DFT results

aqueous cleavage of the Hf-N bond of Hf(NH2)3-NHHf(NH2)3 (a cluster model of a nitrogen-rich nitride of Hf) by H2O2 (keeping its O-O bond), 3 further explicit waters, etchant at 1 mol/L, a path on which the metal first binds the new group; r2SCAN-D4/SMD//B3LYP-D4 (remark: this method missed its lab check; in ωB97M-V/SMD it lies below a neighboring minimum, so is no barrier from that side; includes the metal's uptake of water; the metal may hold too few waters; forms with a further bridge, which can be much lower, were left out); ΔG$_{TS1}$ relative to the sum of the isolated reactants (Hf–O bond making, T = 25 °C) -349.6 kJ mol⁻¹
aqueous-phase scission of the germanium–silicon bond in Ge(SiH$_{3}$)(OH)F-SiH$_{3}$ (a molecular model for SiGe) by the HF$_{2}$⁻ ion, 3 further explicit waters, etchant at 1 mol/L, associative path; LC-ωPBE-D3(BJ)/SMD//B3LYP-D4 (remark: this method missed its lab check; no saddle was found, so a constrained structure stands in for it); relative Gibbs free energy of TS1 (Ge-F bond forming and 2 H transfers, 25 °C, separated reactants set to zero) 38.2 kJ mol⁻¹
Si–N scission by H2O (aq, H$_{3}$PO$_{4}$-assisted) at corner SiH-NH of cage Si$_{4}$(NH)$_{6}$ (Si3N4 cluster model, H at other corners), 3 further explicit waters, etchant at 1 mol/L, associative path; ωB97M-V/C-PCM//B3LYP-D4 (remark: this method missed its lab check; no saddle was found, so a constrained structure stands in for it); ΔG$_{TS1}$ relative to the sum of the isolated reactants (Si–O bond making, T = 25 °C) 19.0 kJ mol⁻¹
oxidative attack of H$_{2}$O$_{2}$ on the Ge–Si bond of the GeH$_{2}$F–SiH$_{3}$ cluster model of SiGe in water, 3 further explicit waters, etchant at 1 mol/L, multistep oxidation; PBE0-D3(BJ)/SMD//B3LYP-D4 (remark: this method missed its lab check; in ωB97M-V/SMD it lies below a neighboring minimum, so is no barrier from that side); ΔG‡(TS1) vs. separated reactants (Si–O formation + H transfer, 25 °C) 62.7 kJ mol⁻¹
Y-O bond-breaking reaction in aqueous etching of Y silicate by the F⁻ ion (cluster model Y(OH)$_{2}$(H$_{2}$O)-OSi(OH)$_{3}$), 3 further explicit waters, etchant at 1 mol/L, a path on which the metal first binds the new group; ωB97M-V/SMD//B3LYP-D4 (remark: this method missed its lab check; includes the metal's uptake of water; the metal may hold too few waters; forms with a further bridge, which can be much lower, were left out); ΔG$_{TS1}$ relative to the sum of the isolated reactants (Y–F bond making, T = 25 °C) -18.6 kJ mol⁻¹; relative Gibbs energy ΔG of the intermediate (bond uncleaved, incoming non-water group bound to the metal, 25 °C, separated reactants as zero) -53.4 kJ mol⁻¹; Gibbs free energy of TS2 (Y–O bond cleavage) relative to the separated reactants at 25 °C -19.7 kJ mol⁻¹; Gibbs free energy of the product complex relative to the separated reactants at 25 °C -44.0 kJ mol⁻¹
breaking of the silicon-silicon bond in SiH(SiH$_{3}$)F-SiH$_{3}$ (a molecular model of silicon) by the NH$_{2}$O⁻ ion in water, 3 further explicit waters, etchant at 1 mol/L, associative path; ωB97M-V/C-PCM//B3LYP-D4 (remark: this method missed its lab check; no saddle was found, so a constrained structure stands in for it); ΔG$_{TS1}$ relative to the sum of the isolated reactants (Si–O bond making, T = 25 °C) 33.4 kJ mol⁻¹; free energy of the Si–Si cleavage transition state TS2 at 25 °C relative to the reactants at infinite separation -5.0 kJ mol⁻¹
the aqueous cleavage of the Si-Ge bond of Si(GeH3)(OH)2-GeH3 (a cluster model of SiGe) by water, 3 further explicit waters, in pure water, associative path; ωB97M-V/C-PCM//B3LYP-D4 (remark: this method missed its lab check); ΔG$_{TS1}$ relative to the sum of the isolated reactants (Si–O bond making, T = 25 °C) 58.4 kJ mol⁻¹; Gibbs free energy of the first intermediate (adduct) relative to the separated reactants at 25 °C 54.6 kJ mol⁻¹; free-energy change from the separated reactants to the second transition state (Si–Ge bond scission accompanied by hydrogen transfer) at 25 °C 77.4 kJ mol⁻¹
wet-etch step in which H$_{3}$PO$_{4}$ in water breaks the Si-O bond of the SiO$_{2}$ cluster model Si(OH)$_{2}$F-OSi(OH)$_{3}$, 1 further explicit water, etchant at 1 mol/L, associative path; PBE0-D3(BJ)/SMD//B3LYP-D4 (remark: this method missed its lab check; in ωB97M-V/SMD it lies below a neighboring minimum, so is no barrier from that side); ΔG$_{TS1}$ relative to the sum of the isolated reactants (Si–O bond making, T = 25 °C) 15.4 kJ mol⁻¹